Relaxed structures from a DFT study of Si on Ga's site at the P core of the perfect 60° dislocation in GaP (F-43m)

They can include metastable forms and reference structures, such as a clean host or a free molecule. Learned potentials proposed many of the starting structures, and made any amorphous part.

The defect in the dipole's cell (Ga287P288Si, charge -1), relaxed in r2SCAN:
576
Lattice="18.2202 -18.9769 -0.8794 21.7806 18.9769 0.4988 0 0 15.4207" pbc="T T T"
P 23.869 -0.407 -0.196
Ga 26.031 0.459 -0.201
P 22.12 -3.559 0.007
Ga 17.625 -2.763 -0.013
Ga 24.343 -2.749 0.021
P 20.064 -6.718 0.146
Ga 22.284 -5.925 0.129
P 15.472 -3.61 0.067
P 19.855 -16.2 0.184
Ga 15.497 -15.423 0.237
Ga 22.137 -15.402 0.188
P 22.296 -13.031 0.217
Ga 24.568 -12.268 0.237
Ga 17.859 -12.25 0.242
P 17.902 -9.886 0.245
P 24.62 -9.873 0.216
Ga 20.118 -9.085 0.204
P 26.881 -6.64 0.194
Ga 15.638 -5.962 0.202
P 29.182 -3.284 0.174
P 15.648 -13.06 0.299
Ga 26.876 -9.059 0.256
Ga 29.139 -5.735 0.253
P 10.698 -0.795 0.251
Ga 13.517 -9.148 0.359
P 13.474 -6.812 0.359
Si 11.165 -2.989 0.356
Ga 31.665 -2.647 0.429
P 11.32 -9.917 0.481
Ga 9.123 -6.167 0.575
P 32.396 -0.368 0.568
P 38.923 -0.415 0.608
Ga 34.65 0.402 0.602
P 6.892 -6.772 0.688
P 9.143 -3.849 0.68
Ga 4.985 -2.738 0.837
P 35.067 2.752 0.797
Ga 33.098 6.737 0.929
P 5.525 -0.415 1.029
Ga 7.856 0.309 1.049
Ga 1.188 0.43 0.997
Ga 30.858 3.755 1.01
P 30.878 6.069 1.04
P 8.481 2.636 1.11
Ga 28.67 9.879 1.126
P 10.877 5.781 1.22
Ga 26.491 6.826 1.223
P 13.131 9.09 1.237
P 26.457 9.153 1.224
P 28.738 2.908 1.307
Ga 10.906 3.333 1.251
P 24.337 5.943 1.328
Ga 13.126 6.667 1.291
P 19.875 9.081 1.335
Ga 15.391 9.879 1.303
Ga 22.092 9.887 1.314
P 15.456 12.266 1.297
P 22.149 12.252 1.334
Ga 17.727 13.037 1.342
Ga 24.362 13.075 1.297
P 15.624 2.733 1.426
Ga 24.485 3.581 1.418
P 17.694 5.917 1.37
Ga 19.916 6.713 1.37
P 17.934 15.403 1.39
P 24.541 15.434 1.369
Ga 20.215 16.219 1.405
P 13.874 -0.497 1.526
P 22.318 2.755 1.478
Ga 17.845 3.548 1.455
Ga 16.031 0.382 1.607
P 20.515 -0.419 1.685
Ga 22.689 0.403 1.68
P 27.199 -0.333 1.758
P 18.75 -3.57 1.937
Ga 20.943 -2.765 1.906
P 25.571 -3.509 1.987
Ga 14.351 -2.795 1.958
Ga 27.831 -2.621 2.028
Ga 18.782 -15.402 2.122
Ga 21.187 -12.241 2.146
P 21.238 -9.87 2.134
Ga 23.479 -9.083 2.134
P 16.742 -6.742 2.131
P 23.442 -6.705 2.072
Ga 18.934 -5.93 2.065
Ga 25.68 -5.883 2.099
P 16.545 -16.228 2.152
P 18.949 -13.038 2.163
Ga 14.587 -12.252 2.243
P 27.996 -9.907 2.203
Ga 16.803 -9.098 2.177
P 30.267 -6.603 2.213
P 12.227 -3.691 2.217
P 14.61 -9.907 2.273
Ga 12.358 -6.047 2.279
Ga 32.563 -5.882 2.339
Ga 10.221 -9.176 2.43
P 32.736 -3.507 2.376
Ga 35.079 -2.75 2.442
Ga 29.107 0.783 2.421
P 10.198 -6.863 2.489
P 35.635 -0.423 2.539
Ga 37.894 0.401 2.548
Ga 31.459 0.59 2.488
Ga 5.848 -5.966 2.643
P 5.957 -3.624 2.726
Ga 8.163 -2.946 2.68
Ga 34.075 3.62 2.752
P 34.171 5.956 2.83
P 2.22 -0.389 2.923
P 31.897 2.907 2.874
P 8.774 -0.685 2.997
Ga 4.504 0.425 2.96
P 5.009 2.762 2.994
Ga 7.357 3.485 3.035
Ga 29.782 6.828 2.982
P 29.769 9.145 3.033
P 7.463 5.88 3.053
P 27.571 6.131 3.146
Ga 9.747 6.64 3.127
Ga 12.008 9.942 3.144
P 12.175 2.624 3.213
Ga 27.652 3.825 3.154
P 14.304 5.895 3.242
P 16.521 9.083 3.242
P 23.186 9.095 3.234
Ga 25.377 9.921 3.172
P 25.416 12.265 3.208
Ga 12.636 0.262 3.349
P 25.588 2.782 3.338
Ga 14.416 3.508 3.315
P 21.039 5.924 3.303
Ga 16.547 6.703 3.284
Ga 23.235 6.735 3.256
Ga 18.763 9.872 3.262
P 18.829 12.242 3.27
Ga 21.068 13.048 3.27
P 21.271 15.412 3.327
Ga 23.514 16.249 3.313
P 19.002 2.752 3.407
Ga 21.196 3.559 3.39
P 17.191 -0.419 3.581
P 23.798 -0.413 3.647
Ga 19.372 0.398 3.582
Ga 25.959 0.414 3.607
Ga 17.603 -2.762 3.836
P 15.442 -3.601 3.915
P 22.108 -3.565 3.862
Ga 24.327 -2.746 3.867
P 19.854 -16.202 4.043
Ga 22.137 -15.404 4.046
P 20.059 -6.721 4.002
P 26.881 -6.635 4.049
Ga 22.278 -5.929 3.983
P 29.178 -3.263 4.023
Ga 15.492 -15.425 4.094
P 22.296 -13.032 4.074
Ga 17.856 -12.251 4.098
Ga 24.569 -12.267 4.094
P 17.899 -9.887 4.101
P 24.621 -9.872 4.072
Ga 20.115 -9.086 4.06
Ga 26.876 -9.054 4.112
Ga 15.63 -5.952 4.053
Ga 29.136 -5.715 4.109
P 10.669 -0.644 4.125
P 15.646 -13.062 4.156
Ga 13.513 -9.116 4.205
P 13.458 -6.775 4.202
Ga 11.17 -2.908 4.234
P 11.325 -9.9 4.335
Ga 31.666 -2.597 4.289
Ga 9.1 -6.138 4.443
P 6.881 -6.783 4.548
P 38.915 -0.415 4.477
P 32.34 -0.312 4.458
Ga 34.598 0.398 4.473
P 9.098 -3.846 4.557
P 35.066 2.745 4.65
Ga 4.999 -2.742 4.688
Ga 30.871 3.797 4.821
Ga 33.105 6.758 4.774
P 5.53 -0.421 4.887
Ga 7.867 0.311 4.904
Ga 1.184 0.428 4.859
P 30.885 6.104 4.878
Ga 29.064 0.836 5.009
P 8.489 2.64 4.966
Ga 28.662 9.875 4.984
P 28.684 3.126 5.086
Ga 10.912 3.334 5.1
P 10.88 5.785 5.075
Ga 13.127 6.672 5.146
Ga 26.482 6.833 5.095
P 13.133 9.094 5.092
P 26.449 9.156 5.094
Ga 24.476 3.586 5.24
P 17.697 5.919 5.226
P 24.331 5.947 5.184
Ga 19.918 6.715 5.225
P 19.877 9.082 5.191
Ga 15.392 9.884 5.16
Ga 22.095 9.887 5.169
P 15.456 12.272 5.157
P 22.152 12.251 5.188
Ga 17.727 13.04 5.2
Ga 24.366 13.074 5.153
P 24.55 15.432 5.22
P 15.625 2.737 5.282
P 22.312 2.756 5.335
Ga 17.845 3.549 5.312
P 17.929 15.406 5.252
Ga 20.211 16.219 5.265
P 13.868 -0.498 5.372
Ga 16.02 0.383 5.464
Ga 22.684 0.405 5.544
P 20.511 -0.418 5.553
P 27.133 -0.297 5.583
P 18.738 -3.569 5.789
P 25.569 -3.496 5.833
Ga 14.346 -2.8 5.837
Ga 20.933 -2.765 5.758
P 23.443 -6.701 5.926
Ga 18.926 -5.929 5.919
Ga 25.681 -5.873 5.95
Ga 27.818 -2.578 5.861
P 16.54 -16.229 6.009
Ga 18.779 -15.403 5.978
P 18.948 -13.038 6.019
Ga 21.186 -12.24 6.002
P 21.238 -9.869 5.99
Ga 16.796 -9.095 6.031
Ga 23.48 -9.08 5.989
P 16.734 -6.739 5.984
Ga 14.575 -12.248 6.091
P 14.6 -9.899 6.12
P 27.997 -9.906 6.057
P 30.267 -6.602 6.064
P 12.257 -3.709 6.127
Ga 12.364 -6.031 6.155
Ga 32.56 -5.871 6.197
P 32.723 -3.492 6.236
Ga 10.219 -9.168 6.284
P 10.2 -6.858 6.34
Ga 35.067 -2.747 6.303
Ga 31.144 0.65 6.315
P 35.601 -0.417 6.408
Ga 37.872 0.401 6.414
Ga 5.842 -5.967 6.501
Ga 8.145 -2.963 6.529
P 5.938 -3.627 6.595
Ga 34.049 3.609 6.585
P 31.858 2.903 6.697
P 34.159 5.951 6.676
P 2.222 -0.392 6.78
Ga 4.506 0.419 6.815
P 5.011 2.758 6.849
Ga 29.786 6.825 6.832
P 8.768 -0.699 6.853
Ga 7.36 3.485 6.888
P 7.464 5.88 6.908
P 29.768 9.141 6.888
Ga 27.63 3.805 7.012
P 27.577 6.117 7.018
Ga 9.749 6.642 6.981
Ga 12.009 9.945 6.998
Ga 25.372 9.925 7.036
P 12.173 2.622 7.065
P 14.304 5.895 7.097
Ga 16.547 6.702 7.139
Ga 23.232 6.734 7.113
P 16.522 9.083 7.097
P 23.184 9.093 7.093
Ga 18.764 9.871 7.118
P 18.831 12.241 7.125
P 25.41 12.266 7.069
Ga 21.071 13.045 7.125
Ga 12.621 0.256 7.187
P 25.558 2.816 7.195
Ga 14.412 3.507 7.168
Ga 21.194 3.561 7.245
P 21.036 5.924 7.161
P 21.275 15.409 7.181
Ga 23.52 16.245 7.165
P 19.001 2.753 7.265
P 17.188 -0.42 7.438
Ga 19.365 0.398 7.442
Ga 25.989 0.486 7.439
P 23.839 -0.396 7.511
P 22.109 -3.556 7.716
Ga 17.613 -2.762 7.702
Ga 24.332 -2.737 7.715
Ga 22.279 -5.923 7.836
P 15.461 -3.602 7.783
P 19.854 -16.204 7.897
Ga 15.479 -15.422 7.941
Ga 22.138 -15.406 7.899
P 22.296 -13.034 7.928
Ga 24.569 -12.27 7.949
P 24.621 -9.874 7.926
Ga 20.113 -9.083 7.913
P 20.058 -6.716 7.856
P 26.879 -6.638 7.9
Ga 15.628 -5.952 7.913
P 29.163 -3.274 7.865
P 15.638 -13.057 8.005
Ga 17.851 -12.248 7.951
P 17.896 -9.884 7.954
Ga 26.876 -9.058 7.966
Ga 29.133 -5.727 7.957
P 10.665 -0.656 7.98
Ga 13.514 -9.124 8.065
P 13.462 -6.79 8.067
Ga 11.186 -2.923 8.092
Ga 31.624 -2.598 8.144
P 11.322 -9.906 8.187
Ga 9.101 -6.138 8.293
P 38.914 -0.418 8.33
P 32.183 -0.269 8.26
Ga 34.509 0.416 8.31
P 6.882 -6.786 8.403
P 9.102 -3.848 8.408
Ga 4.986 -2.745 8.548
P 35.042 2.752 8.494
Ga 33.106 6.752 8.624
P 5.532 -0.426 8.743
Ga 1.184 0.427 8.713
Ga 30.896 3.786 8.653
P 30.885 6.092 8.732
Ga 7.87 0.308 8.753
P 8.489 2.637 8.821
Ga 28.663 9.873 8.839
P 28.726 3.042 8.901
P 10.88 5.784 8.929
P 13.133 9.093 8.945
Ga 10.909 3.332 8.951
P 24.33 5.953 9.046
Ga 13.127 6.671 9
Ga 26.485 6.831 8.956
P 19.876 9.079 9.047
P 26.45 9.153 8.955
Ga 15.392 9.884 9.014
Ga 22.093 9.884 9.027
P 22.15 12.247 9.045
P 15.457 12.272 9.008
Ga 24.362 13.071 9.013
P 15.622 2.734 9.136
Ga 24.463 3.598 9.11
P 17.695 5.916 9.082
Ga 19.916 6.712 9.083
Ga 17.728 13.04 9.054
P 17.931 15.405 9.104
P 24.542 15.428 9.081
Ga 20.215 16.216 9.118
P 13.863 -0.506 9.221
P 22.308 2.756 9.194
Ga 17.843 3.547 9.168
Ga 16.013 0.378 9.319
P 20.519 -0.417 9.409
P 27.149 -0.334 9.422
Ga 22.693 0.406 9.396
Ga 20.939 -2.764 9.619
Ga 29.066 0.873 9.61
P 18.744 -3.568 9.654
P 25.572 -3.502 9.687
Ga 14.344 -2.804 9.694
Ga 27.835 -2.637 9.729
Ga 18.774 -15.403 9.828
P 21.237 -9.868 9.842
Ga 23.479 -9.08 9.842
P 16.736 -6.738 9.842
P 23.444 -6.7 9.779
Ga 18.929 -5.928 9.777
Ga 25.684 -5.881 9.804
P 16.53 -16.228 9.856
P 18.944 -13.037 9.871
Ga 14.582 -12.246 9.95
Ga 21.184 -12.24 9.854
P 27.997 -9.91 9.913
Ga 16.799 -9.094 9.888
P 30.267 -6.605 9.915
P 14.604 -9.899 9.98
Ga 12.363 -6.035 10.012
Ga 32.56 -5.871 10.045
P 12.254 -3.712 10.011
Ga 10.219 -9.175 10.138
P 32.721 -3.486 10.076
P 10.199 -6.865 10.192
Ga 35.067 -2.744 10.151
P 35.565 -0.408 10.233
Ga 37.853 0.404 10.25
Ga 31.358 0.669 10.294
Ga 5.841 -5.972 10.354
Ga 8.144 -2.971 10.369
Ga 34.08 3.626 10.447
P 5.937 -3.631 10.451
P 34.164 5.96 10.534
P 2.229 -0.392 10.631
P 31.882 2.948 10.564
P 8.768 -0.707 10.704
Ga 4.512 0.418 10.667
P 5.012 2.757 10.704
Ga 7.359 3.478 10.742
Ga 29.798 6.815 10.69
P 29.769 9.131 10.742
P 7.465 5.876 10.764
Ga 9.749 6.635 10.837
P 12.17 2.618 10.918
Ga 27.657 3.764 10.861
P 27.596 6.079 10.861
P 16.521 9.079 10.95
Ga 12.009 9.94 10.852
Ga 25.375 9.915 10.898
P 25.411 12.259 10.928
Ga 12.615 0.253 11.028
P 25.572 2.805 11.046
Ga 14.409 3.503 11.022
P 14.301 5.892 10.951
P 21.036 5.921 11.019
Ga 16.544 6.699 10.993
Ga 23.231 6.733 10.976
P 23.183 9.092 10.952
Ga 18.762 9.869 10.972
P 18.83 12.238 10.979
Ga 21.069 13.044 10.98
P 21.276 15.407 11.036
Ga 23.519 16.247 11.023
P 19 2.75 11.123
Ga 21.194 3.558 11.108
P 17.187 -0.423 11.293
Ga 19.369 0.396 11.299
Ga 26 0.479 11.318
P 23.856 -0.407 11.362
P 22.12 -3.558 11.572
Ga 17.605 -2.764 11.564
Ga 24.344 -2.748 11.578
P 19.852 -16.201 11.747
P 20.063 -6.717 11.711
Ga 22.284 -5.925 11.693
P 15.445 -3.605 11.651
P 29.173 -3.286 11.733
Ga 15.49 -15.422 11.801
Ga 22.136 -15.402 11.75
P 22.295 -13.031 11.781
Ga 24.568 -12.269 11.802
Ga 17.855 -12.249 11.807
P 17.9 -9.886 11.809
P 24.62 -9.873 11.78
Ga 20.116 -9.084 11.768
Ga 26.876 -9.061 11.82
P 26.88 -6.64 11.756
Ga 15.631 -5.954 11.771
Ga 29.138 -5.741 11.815
P 10.661 -0.648 11.839
P 15.643 -13.059 11.862
Ga 13.514 -9.128 11.925
P 13.462 -6.79 11.926
P 11.322 -9.912 12.042
Ga 11.169 -2.915 11.952
Ga 31.642 -2.627 12.004
Ga 9.1 -6.15 12.141
P 38.918 -0.416 12.161
P 32.27 -0.31 12.19
Ga 34.575 0.417 12.187
P 6.88 -6.795 12.256
P 9.095 -3.856 12.256
Ga 4.993 -2.745 12.404
P 35.052 2.757 12.36
Ga 30.896 3.781 12.542
Ga 33.108 6.746 12.487
P 5.533 -0.426 12.602
Ga 7.877 0.294 12.607
Ga 1.185 0.43 12.555
P 30.886 6.087 12.597
P 8.485 2.626 12.68
Ga 28.663 9.861 12.694
P 28.735 3.005 12.779
Ga 10.903 3.314 12.807
P 10.879 5.772 12.787
Ga 26.505 6.786 12.816
P 13.131 9.087 12.801
P 26.458 9.12 12.807
P 17.691 5.913 12.936
P 24.337 5.942 12.9
Ga 13.124 6.664 12.855
Ga 19.912 6.711 12.938
P 19.873 9.078 12.902
Ga 15.39 9.878 12.866
Ga 22.089 9.885 12.883
P 22.149 12.249 12.901
P 15.456 12.266 12.856
Ga 17.727 13.037 12.905
Ga 24.36 13.077 12.865
P 17.932 15.405 12.95
P 24.546 15.432 12.939
P 15.616 2.726 12.991
P 22.323 2.752 13.049
Ga 17.837 3.543 13.024
Ga 24.485 3.587 12.981
Ga 20.214 16.218 12.968
P 13.852 -0.509 13.079
Ga 16.011 0.371 13.172
P 20.533 -0.417 13.26
P 27.172 -0.337 13.297
Ga 22.713 0.403 13.259
P 18.756 -3.569 13.503
P 25.577 -3.505 13.55
Ga 20.949 -2.764 13.472
P 23.446 -6.701 13.636
Ga 18.935 -5.93 13.631
Ga 14.34 -2.794 13.569
Ga 27.843 -2.644 13.6
Ga 29.102 0.844 13.551
P 16.544 -16.226 13.713
Ga 18.782 -15.401 13.684
P 18.949 -13.036 13.727
Ga 21.187 -12.239 13.71
P 21.24 -9.868 13.698
Ga 16.803 -9.099 13.743
Ga 23.481 -9.08 13.698
P 16.743 -6.743 13.695
Ga 25.687 -5.884 13.663
Ga 14.585 -12.252 13.807
P 14.609 -9.907 13.834
P 27.996 -9.91 13.768
P 30.268 -6.611 13.775
Ga 12.363 -6.074 13.88
Ga 32.564 -5.889 13.897
P 12.222 -3.732 13.901
P 32.738 -3.513 13.928
Ga 10.218 -9.194 13.993
P 10.196 -6.882 14.039
Ga 35.083 -2.753 14.004
P 35.64 -0.424 14.08
Ga 37.9 0.403 14.098
Ga 5.841 -5.976 14.203
Ga 8.143 -2.981 14.211
Ga 31.405 0.663 14.185
P 5.94 -3.635 14.313
Ga 34.081 3.625 14.318
P 31.885 2.948 14.447
P 34.166 5.96 14.397
P 2.218 -0.388 14.483
Ga 4.5 0.425 14.517
P 8.768 -0.729 14.581
P 5.007 2.762 14.557
Ga 7.355 3.483 14.595
P 7.462 5.878 14.617
Ga 29.794 6.806 14.558
P 29.766 9.124 14.6
P 27.607 6.035 14.729
Ga 9.747 6.636 14.689
Ga 12.009 9.936 14.708
Ga 25.373 9.92 14.735
P 12.154 2.587 14.787
Ga 27.696 3.703 14.799
P 14.295 5.879 14.807
Ga 16.539 6.693 14.849
Ga 23.232 6.731 14.828
P 16.517 9.075 14.805
P 23.184 9.091 14.802
Ga 18.759 9.868 14.827
P 18.827 12.239 14.833
P 25.41 12.262 14.775
Ga 21.066 13.046 14.834
Ga 12.649 0.233 14.925
P 25.584 2.787 14.914
Ga 14.402 3.486 14.881
P 21.036 5.922 14.869
P 21.271 15.411 14.889
Ga 23.514 16.25 14.876
P 19.002 2.751 14.973
Ga 21.197 3.559 14.958
P 17.19 -0.424 15.141
Ga 19.369 0.397 15.144
